Simulation summary

AuPt (space group P4/nmm) was studied in optB88-vdW, where its density of electronic states g(E) within roughly 0.2 eV on either side of the Fermi level equals 0.984 states/eV per atom and its average v_F equals 3.712 10⁵ m/s.
N₄ScY₅ (space group C2/m) was studied in r²SCAN, where its density of electronic states g(E) within roughly 0.4 eV on either side of the Fermi level equals 0.366 states/eV per atom, its maximum zone-centre vibrational frequency of the computational cell equals 512.9 cm^-1 and its excess enthalpy over a mechanical mixture of P3̄m1 Sc₃N₂ and P3̄m1 Y₃N₂ equals 42.12 meV per atom.
TiFeCuIn (space group F-43m) was studied in GGA-PBEsol (remark: not the ground state), where its mean atomic volume equals 14.3 Å3/atom.
Within r²SCAN, Mo₃Sb₂Ti₃ (space group R32) is found to have a mass per unit volume of 8.408 g/cm^3, a mean distance to the closest neighbouring atom of 2.624 Å, a unit-cell edge length a of 7.228 Å, a c lattice constant of 8.838 Å and a ⟨d_NN⟩ (Ti site, 14-fold coordination) of 2.970 Å.
Within PBEsol+D3(BJ), Cu₂In (space group C2/c) ((010)-plane biaxial strain: +2.4%, cell clamped out of plane) is found to have a density of electronic states g(E) within roughly 0.2 eV on either side of the Fermi level of 0.292 states/eV per atom.
AgBS₂ (space group I4̄2d) was studied in r2SCAN+D4, where its formation enthalpy equals -0.40 eV atom⁻¹.
GaMgPd (space group I4mm) was studied in MACE-MPA-0 (machine-learned potential), where its elastic stiffness constant C44 equals 54.72 GPa and its Voigt-Reuss-Hill Poisson ratio ν_VRH equals 0.338.
ordered Cs₀.₆Li₀.₄Cl (space group Imm2) was studied in r2SCANh+SOC, where its calculated smallest direct gap equals 6.624 eV.
Si₆TiV₂ (space group C222) was studied in BEEF-vdW, where its mean atomic volume equals 13.1 Å3/atom.
V3N2 (space group R-3c) was studied in MACE-MPA-0 (machine-learned potential), where its arithmetic mean of the Voigt and Reuss shear moduli equals 104.3 GPa, its Young's modulus E in the Hill approximation equals 275.6 GPa, its elastic stiffness constant C11 equals 390.8 GPa, its elastic stiffness constant C12 equals 185.9 GPa, its elastic stiffness constant C13 equals 206.9 GPa and its elastic stiffness constant C33 equals 333.8 GPa.
In₄S₃Sn (space group I4/mmm) was studied in GGA-PBEsol, where its formation enthalpy equals -0.35 eV atom⁻¹.
Within SevenNet-l3i5 (machine-learned potential), inverse Heusler CoSiTi₂ is found to have a longitudinal sound speed in the polycrystalline material of 5.507 km/s, a transverse elastic wave velocity in the polycrystal of 1.951 km/s and a Θ_D (elastic) of 276.0 K.
Ni₅Ta (space group F4̄3m) was studied in LDA, where its density of electronic states g(E) within roughly 0.2 eV on either side of the Fermi level equals 0.712 states/eV per atom.
C₂FNO (space group P1̄) was studied in rVV10, where its mean atomic volume equals 14.6 Å3/atom.
Within MACE-MPA-0 (machine-learned potential), Gd₃OZr (space group P4̄m2) is found to have a mean atomic volume of 23.3 Å3/atom.
Within r²SCAN, AlGa₂P₃ (space group P3m1) (under biaxial strain of +2% in the (0001) plane) is found to have a mean atomic volume of 21.0 Å3/atom.
AuPd₂Zr (space group I4/mmm) (pressure: 5 GPa) was studied in r²SCAN, where its ΔV/V_0 equals -2.591 %.
Within PET-OMat-S (machine-learned potential), HfTiSi (space group Ima2) is found to have a bulk elastic modulus of 136 GPa.
GaInSSe₂ (space group Cc) ((010)-plane biaxial strain: -1.5%, cell clamped out of plane) was studied in vdW-DF, where its energy relative to the unstrained structure equals 2.622 meV per atom and its average in-plane normal stress (+ tensile, − compressive) equals -0.994 GPa.
Within HSE, CoHfNiZr (space group Amm2) is found to have a formation enthalpy of -0.27 eV atom⁻¹.
SSe₅SnTi₂ (space group P3m1) was studied in r2SCAN+D3(BJ), where its density of electronic states g(E) within roughly 0.2 eV on either side of the Fermi level equals 0.122 states/eV per atom.
ordered YClI₁.₅Br₀.₅ (space group P1) was studied in LDA, where its reciprocal of the direction-averaged inverse hole effective mass equals 0.986 mₑ.
AgCdZr₄ (space group P4/mmm) was studied in GGA-PBEsol, where its formation enthalpy equals -0.13 eV atom⁻¹.
Within GGA-PBEsol, BiLaNa₂S₃Te (space group Pm) (+0.5% uniaxial deformation along [001]) is found to have a mean atomic volume of 26.3 Å3/atom.